Computed values

Task: estimate the r²SCAN+rVV10 result for Hf2PS2 (R-3m, #166).
Answer: mean Bader charge (Hf) 2.02 e, mean Bader charge (P) -1.82 e and mean Bader charge (S) -1.11 e

Task: estimate the r2SCAN result for V4Cr3 (Cm, #8).
Answer: mean Bader charge (V) 0.28 e and mean Bader charge (Cr) -0.37 e

Q: What does r2SCAN give for MgNi5B2 (Immm)?
A: The mean Bader charge (Mg) is 1.63 e, the mean Bader charge (Ni) is -0.21 e and the mean Bader charge (B) is -0.28 e.

Q: What does r²SCAN+U give for Cs2HgPu3O12 (P-1)?
A: The mean Bader charge (Cs) is 0.92 e, the mean Bader charge (Hg) is 1.11 e, the mean Bader charge (Pu) is 2.77 e and the mean Bader charge (O) is -0.94 e.

Q: What does r2SCAN give for Zr2Be2Cd (Cmmm, #65)?
A: The mean Bader charge (Zr) is 1.24 e and the mean Bader charge (Cd) is -1.23 e.

Q: What does r2SCAN give for Sc3Ru2Cu (P4/mmm, #123)?
A: The mean Bader charge (Sc) is 1.48 e, the mean Bader charge (Ru) is -1.63 e and the mean Bader charge (Cu) is -1.19 e.

Q: What does r²SCAN+U give for Rb2CuCo3F12 (P-1, #2)?
A: The mean Bader charge (Rb) is 0.94 e, the mean Bader charge (Cu) is 1.46 e, the mean Bader charge (Co) is 1.85 e and the mean Bader charge (F) is -0.74 e.

Q: What does r2SCAN give for Er2Ni3Si5 (Ibam)?
A: The mean Bader charge (Er) is 1.61 e, the mean Bader charge (Ni) is -0.86 e and the mean Bader charge (Si) is -0.13 e.

Q: What does r2SCAN give for LuBi2O4Br (P4/mmm, #123)?
A: The mean Bader charge (Lu) is 2.27 e, the mean Bader charge (Bi) is 1.86 e, the mean Bader charge (O) is -1.32 e and the mean Bader charge (Br) is -0.72 e.

Task: estimate the r2SCAN result for Ca2Ni4ZnGe3 (P-4m2, #115).
Answer: mean Bader charge (Ca) 1.40 e, mean Bader charge (Ni) -0.43 e, mean Bader charge (Zn) 0.07 e and mean Bader charge (Ge) -0.38 e

Q: What does r²SCAN+rVV10 give for Sr2LaGaO (P4/mmm, #123)?
A: The mean Bader charge (Sr) is 1.25 e, the mean Bader charge (La) is 1.26 e, the mean Bader charge (Ga) is -2.26 e and the mean Bader charge (O) is -1.51 e.

Q: What does r2SCAN give for MgTiZn2 (Fm-3m, #225)?
A: The mean Bader charge (Mg) is 1.57 e, the mean Bader charge (Ti) is 1.08 e and the mean Bader charge (Zn) is -1.33 e.

Task: estimate the r2SCAN result for Ca2Ir3AuGe4 (P-4m2).
Answer: mean Bader charge (Ca) 1.45 e, mean Bader charge (Ir) -1.15 e, mean Bader charge (Au) -0.63 e and mean Bader charge (Ge) 0.30 e

Task: estimate the r2SCAN result for Ra2ScReO6 (Fm-3m, #225).
Answer: mean Bader charge (Ra) 1.61 e, mean Bader charge (Sc) 2.06 e, mean Bader charge (Re) 2.51 e and mean Bader charge (O) -1.30 e

Q: What does r2SCAN give for TlBiP2S6 (P2_1, #4)?
A: The mean Bader charge (Tl) is 0.70 e, the mean Bader charge (Bi) is 1.43 e, the mean Bader charge (P) is 1.36 e and the mean Bader charge (S) is -0.81 e.

Task: estimate the r2SCAN result for V2RuRh (Amm2).
Answer: mean Bader charge (V) 1.06 e, mean Bader charge (Ru) -0.98 e and mean Bader charge (Rh) -1.14 e

Q: What does r²SCAN+rVV10 give for Rb4KCuSb2 (R-3m)?
A: The mean Bader charge (Rb) is 0.69 e, the mean Bader charge (K) is 0.75 e, the mean Bader charge (Cu) is -0.38 e and the mean Bader charge (Sb) is -1.57 e.

Q: What does r2SCAN give for AgCu2O2(SO4)2 (C2/m, #12)?
A: The mean Bader charge (Ag) is 0.87 e, the mean Bader charge (Cu) is 1.42 e, the mean Bader charge (S) is 4.03 e and the mean Bader charge (O) is -1.18 e.

Task: estimate the r²SCAN+rVV10 result for Tl3Pu2HfS6 (C2/m, #12).
Answer: mean Bader charge (Tl) 0.59 e, mean Bader charge (Pu) 1.69 e, mean Bader charge (Hf) 2.19 e and mean Bader charge (S) -1.22 e

Task: estimate the r²SCAN+U result for NiP2O6 (nickel(II) metaphosphate) (C2/c, #15).
Answer: mean Bader charge (Ni) 1.47 e, mean Bader charge (P) 3.89 e and mean Bader charge (O) -1.54 e

Q: What does r2SCAN give for SrYSi3 (Cmcm, #63)?
A: The mean Bader charge (Sr) is 1.29 e, the mean Bader charge (Y) is 1.53 e and the mean Bader charge (Si) is -0.94 e.

Q: What does r2SCAN give for G-phase Sc6Ni7Al16?
A: The mean Bader charge (Sc) is 1.36 e, the mean Bader charge (Ni) is -3.16 e and the mean Bader charge (Al) is 0.88 e.

Task: estimate the r2SCAN result for SrVCoAs2 (I-4m2, #119).
Answer: mean Bader charge (Sr) 1.46 e, mean Bader charge (V) 1.10 e, mean Bader charge (Co) 0.09 e and mean Bader charge (As) -1.32 e

Q: What does r²SCAN+rVV10 give for C10H9ClN2O6 (P-1, #2)?
A: The mean Bader charge (C) is 0.29 e, the mean Bader charge (H) is 0.07 e, the mean Bader charge (O) is -0.70 e, the mean Bader charge (N) is 0.41 e and the mean Bader charge (Cl) is -0.12 e.